Calculated properties

Q: What does PBEsol give for ReGe (space group P213)?
A: The theoretical bandgap energy is 0.00 eV.

Task: estimate the HSE06+D3(BJ) result for C8H7BrO2Ru (space group P-1) (at 6 GPa).
Answer: theoretical bandgap energy 3.71 eV

Task: estimate the MGGAC result for IrRh2Fe3Pt2 (space group Fmmm).
Answer: theoretical bandgap energy 0.00 eV

Task: estimate the HSE06 result for Y2ZrCu6 (space group P6/mmm).
Answer: theoretical bandgap energy 0.00 eV

Q: What does CAM-B3LYP give for Si2GeC3 (space group Cm) (remark: doubtful: the k-mesh, or the interpolation on it, may be too coarse)?
A: The theoretical bandgap energy is 7.72 eV.

Task: estimate the HSE06@PBE result for Sr3Ta2O8 (space group R-3m) ([1-100] axis strained uniaxially by -2%) (remark: doubtful: the cells may differ in a second way, such as a distortion that only some of them made, so their differences needn't come from the stated change).
Answer: theoretical bandgap energy 5.73 eV

Q: What does LAK give for Ni2SnSb (space group P-6m2) (+2.25% biaxial strain in the (11-20) plane, other dimensions held)?
A: The theoretical bandgap energy is 0.00 eV.

Task: estimate the HSE06 result for PbCd2Se2Te (space group P3m1) (lattice fixed to that of PbSn2Se2Te).
Answer: theoretical bandgap energy 0.74 eV